Calculated properties

Crystal; Symmetry; Case; Method; Remark; Result
MgLaAgIn; No. 216; -; DFT (LDA); -; formation energy from the elements -0.4 eV per atom
TaNbAgCl12; P1; -; BEEF-vdW; -; calculated bandgap energy 0.0 eV
Ir2CoNi; C2/m; +0.75% uniaxial strain along [100]; DFT (r2SCAN); -; softest optical mode frequency at q = 0 (negative if unstable) 112.6 cm-1
Y3ZnHgIn; I4/mmm; -; HSE12s; -; "density of states within about 0.4 eV of the Fermi energy 0.594 states/eV per atom; energy relative to the composition-weighted average of Y3Zn2In and Y3Hg2In in their P4/mmm forms 6.911 meV/atom"
Li2HgSiS2Se2; No. 42; -; DFT (r2SCAN); without LO-TO splitting; highest phonon wavenumber at q = 0 (without LO–TO splitting) 493 cm-1
SrMg2PtGa; No. 107; -; PET-OMAD-S (machine-learned potential); -; "arithmetic mean of the Voigt and Reuss shear moduli 20.34 GPa; Young's modulus (Voigt–Reuss–Hill average) 53.96 GPa; second-order elastic constant C11 67.99 GPa; second-order elastic constant C12 37.60 GPa; second-order elastic constant C13 44.96 GPa; second-order elastic constant C33 80.30 GPa"
ordered Sn0.5Si0.125Ge0.375; No. 8; -; DFT (r2SCAN); -; "lattice parameter a 16.02 Å; lattice parameter b 4.301 Å; lattice constant c 7.432 Å; crystal density 5.276 g/cm³; nearest-neighbor distance averaged over all atoms 2.539 Å; angle β between the conventional lattice vectors a and c 117.6 degrees"
RuIrAu2; No. 119; -; DFT (r2SCAN); -; softest optical mode frequency at q = 0 (negative if unstable) 111.4 cm-1